Calculated properties

Q: What does transition-state theory on r2SCAN+rVV10 give for the reaction Ge2H6(g) → GeH3* + GeH3* (dissociative adsorption) at two neighbouring rebonded atoms at a step's foot (bare Si and bare Si) on otherwise hydrogen-covered silicon (001)-(2×1) surface with SB steps in the rebonded configuration (surface cell area 4.73 nm²) (remark: this method missed its lab check on barriers)?
A: The log10 of the rate constant of crossing the barrier in s⁻¹ (from the adsorbed state, 800 °C) is 10.5 and the log10 of the rate constant of crossing the barrier in s⁻¹ (from the adsorbed state, 1000 °C) is 10.8.

Task: estimate the transition-state theory on r2SCAN+rVV10 result for the reaction SiH4(g) → SiH3* + H* (dissociative adsorption) at the two atoms of one dimer (bare Ge and bare Ge) on clean Si₀.₅Ge₀.₅(001)-(2×1) with ain-plane = a_Si (ε = −2.0%) (surface cell area 2.36 nm²) (remark: this method missed its lab check on barriers; one random arrangement of the alloy).
Answer: log10 of the rate constant of crossing the barrier in s⁻¹ (from the adsorbed state, 800 °C) 9.2

Q: What does transition-state theory on HSE06-D3(BJ)//r2SCAN+rVV10 give for the reaction O-H* + GeCl4 → O-GeCl3* + HCl (first ligand exchange) on low-cristobalite SiO₂(101) carrying 4.9 single (Q³) SiOH groups per 100 Å² (1.63 nm² surface cell) (remark: r2SCAN+rVV10 missed its lab check on barriers; a higher saddle may lie on the way)?
A: The log10 of the rate constant of crossing the barrier in s⁻¹ (from the adsorbed state, 300 °C) is 4.6 and the log10 of the rate constant of crossing the barrier in s⁻¹ (from the adsorbed state, 400 °C) is 5.6.

Task: estimate the transition-state theory on HSE06-D3(BJ)//r2SCAN+rVV10 with a ωB97M-V cluster correction result for the reaction Cl* + H* → HCl(g) (recombinative desorption) at neighbouring atoms of two dimers in one row (Ge-Cl and Ge-H) on otherwise H-terminated Ge(001)-2×1 with −3.0% in-plane strain (surface cell area 2.41 nm²) (remark: r2SCAN+rVV10 missed its lab check on barriers; a lower path may exist; the products lie above the transition state; the saddle may be that of another motion).
Answer: log10 of the rate constant of crossing the barrier in s⁻¹ (300 °C) -3.7, log10 of the rate constant of crossing the barrier in s⁻¹ (400 °C) -1.0 and log10 of the rate constant of crossing the barrier in s⁻¹ (500 °C) 1.0

Q: What does transition-state theory on HSE06-D3(BJ)//r2SCAN+rVV10 give for the reaction N-SiH2Cl* + N2H4 → N-SiH2(NHNH2)* + HCl (co-reactant's ligand exchange; following N-H* + SiH2Cl2 → N-SiH2Cl* + HCl; the grafted Si is bonded to one NH of the surface) on β-Si₃N₄(0001) surface with 6.0 NH₂/nm² and 6.0 NH/nm² (surface cell area 1.50 nm²) (remark: r2SCAN+rVV10 missed its lab check on barriers; the products lie above the transition state)?
A: The log10 of the rate constant of crossing the barrier in s⁻¹ (from the adsorbed state, 300 °C) is 6.9 and the log10 of the rate constant of crossing the barrier in s⁻¹ (from the adsorbed state, 400 °C) is 7.5.